Computed values

- In₃Te [P6₃/mmc]: r²SCAN+rVV10 absorption of a small sphere in water (400 to 700 nm) 9.6 μm²/μm³, absorption of a small sphere in water (700 to 1350 nm) 3.5 μm²/μm³
- CoNi4Cu [P4/mmm]: DFT-r2SCAN absorption of a small sphere in water (400 to 700 nm) 14 μm²/μm³, absorption of a small sphere in water (700 to 1350 nm) 3.7 μm²/μm³
- Fe₂Rh [Cmmm]: DFT-r2SCAN absorption of a small sphere in water (400 to 700 nm) 11 μm²/μm³, absorption of a small sphere in water (700 to 1350 nm) 4.7 μm²/μm³
- ZrNi₆Ge₆ [P6/mmm]: DFT-r2SCAN absorption of a small sphere in water (400 to 700 nm) 13 μm²/μm³, absorption of a small sphere in water (700 to 1350 nm) 4.8 μm²/μm³
- ScZrPt₂ [Amm2]: DFT-r2SCAN absorption of a small sphere in water (400 to 700 nm) 15 μm²/μm³, absorption of a small sphere in water (700 to 1350 nm) 6.4 μm²/μm³
- Ca₁₂PtZn₆ [Im3̄]: DFT-r2SCAN absorption of a small sphere in water (400 to 700 nm) 44 μm²/μm³, absorption of a small sphere in water (700 to 1350 nm) 5.6 μm²/μm³
- Ti₂MoGe [P4/mmm]: DFT-r2SCAN absorption of a small sphere in water (400 to 700 nm) 9.3 μm²/μm³, absorption of a small sphere in water (700 to 1350 nm) 3.9 μm²/μm³
- W₄Mo₅ [I4/mmm]: DFT-r2SCAN absorption of a small sphere in water (400 to 700 nm) 9.3 μm²/μm³, absorption of a small sphere in water (700 to 1350 nm) 5.1 μm²/μm³
- Au₃InGe [P2₁/m]: DFT-r2SCAN absorption of a small sphere in water (400 to 700 nm) 14 μm²/μm³, absorption of a small sphere in water (700 to 1350 nm) 3.3 μm²/μm³
- Ca₃CuIn₃Sn₂ [P6̄2m]: DFT-r2SCAN absorption of a small sphere in water (400 to 700 nm) 14 μm²/μm³, absorption of a small sphere in water (700 to 1350 nm) 4.0 μm²/μm³
- Ag₇Se [Fm3̄m]: DFT-r2SCAN absorption of a small sphere in water (400 to 700 nm) 24 μm²/μm³, absorption of a small sphere in water (700 to 1350 nm) 3.6 μm²/μm³
- MgGa₂Al [Pnma]: DFT-r2SCAN absorption of a small sphere in water (400 to 700 nm) 5.3 μm²/μm³, absorption of a small sphere in water (700 to 1350 nm) 2.0 μm²/μm³
- Cu₃CrS₄ [P4̄3m]: DFT-r2SCAN absorption of a small sphere in water (400 to 700 nm) 13 μm²/μm³, absorption of a small sphere in water (700 to 1350 nm) 3.1 μm²/μm³
- Cu₆ScO₈ [Fm3̄m]: DFT-r2SCAN absorption of a small sphere in water (400 to 700 nm) 15 μm²/μm³, absorption of a small sphere in water (700 to 1350 nm) 11 μm²/μm³
- MoNiGa [Imma]: DFT-r2SCAN absorption of a small sphere in water (400 to 700 nm) 12 μm²/μm³, absorption of a small sphere in water (700 to 1350 nm) 3.7 μm²/μm³
- Ca₈Pt₂Sb [C2/m]: DFT-r2SCAN absorption of a small sphere in water (400 to 700 nm) 31 μm²/μm³, absorption of a small sphere in water (700 to 1350 nm) 7.4 μm²/μm³
- YNi₂Al₅ [I4/mmm]: DFT-r2SCAN absorption of a small sphere in water (400 to 700 nm) 14 μm²/μm³, absorption of a small sphere in water (700 to 1350 nm) 7.1 μm²/μm³
- Ca₃Ni₄Sn₄ [I4̄3m]: DFT-r2SCAN absorption of a small sphere in water (400 to 700 nm) 17 μm²/μm³, absorption of a small sphere in water (700 to 1350 nm) 5.3 μm²/μm³
- BaSr₂CaPt [P4/mmm]: DFT-r2SCAN absorption of a small sphere in water (400 to 700 nm) 48 μm²/μm³, absorption of a small sphere in water (700 to 1350 nm) 7.3 μm²/μm³
- HfCuIn [Cmcm]: DFT-r2SCAN absorption of a small sphere in water (400 to 700 nm) 13 μm²/μm³, absorption of a small sphere in water (700 to 1350 nm) 5.1 μm²/μm³
- YRuGa₄ [Pmma]: DFT-r2SCAN absorption of a small sphere in water (400 to 700 nm) 12 μm²/μm³, absorption of a small sphere in water (700 to 1350 nm) 4.3 μm²/μm³
- HfFe₂Al₅ [I4/mmm]: DFT-r2SCAN absorption of a small sphere in water (400 to 700 nm) 13 μm²/μm³, absorption of a small sphere in water (700 to 1350 nm) 4.5 μm²/μm³
- Y₅PSe₅ [C2/m]: r²SCAN+rVV10 absorption of a small sphere in water (400 to 700 nm) 5.9 μm²/μm³, absorption of a small sphere in water (700 to 1350 nm) 23 μm²/μm³
- La₄RuAg [F4̄3m]: DFT-r2SCAN absorption of a small sphere in water (400 to 700 nm) 16 μm²/μm³, absorption of a small sphere in water (700 to 1350 nm) 4.1 μm²/μm³
- Sr₃Zn₈Ga₃ [C2/m]: DFT-r2SCAN absorption of a small sphere in water (400 to 700 nm) 14 μm²/μm³, absorption of a small sphere in water (700 to 1350 nm) 3.8 μm²/μm³
- CaHfZn [P4/nmm]: DFT-r2SCAN absorption of a small sphere in water (400 to 700 nm) 26 μm²/μm³, absorption of a small sphere in water (700 to 1350 nm) 5.7 μm²/μm³
- NbSiP [I4/mmm]: DFT-r2SCAN absorption of a small sphere in water (400 to 700 nm) 12 μm²/μm³, absorption of a small sphere in water (700 to 1350 nm) 5.2 μm²/μm³
- LaAu₂InSn [P4/nmm]: DFT-r2SCAN absorption of a small sphere in water (400 to 700 nm) 17 μm²/μm³, absorption of a small sphere in water (700 to 1350 nm) 6.9 μm²/μm³
- Y₂Zn₃Si [Pmm2]: DFT-r2SCAN absorption of a small sphere in water (400 to 700 nm) 23 μm²/μm³, absorption of a small sphere in water (700 to 1350 nm) 7.6 μm²/μm³
- Nb3Rh2Pt3 [Pmmm]: DFT-r2SCAN absorption of a small sphere in water (400 to 700 nm) 8.6 μm²/μm³, absorption of a small sphere in water (700 to 1350 nm) 2.8 μm²/μm³
- ordered CaPt₃As₀.₅P₀.₅ [Pmmn]: DFT-r2SCAN absorption of a small sphere in water (400 to 700 nm) 20 μm²/μm³, absorption of a small sphere in water (700 to 1350 nm) 6.2 μm²/μm³
- Y₂Pt₄Ga₃Ge [P4̄m2]: DFT-r2SCAN absorption of a small sphere in water (400 to 700 nm) 22 μm²/μm³, absorption of a small sphere in water (700 to 1350 nm) 5.2 μm²/μm³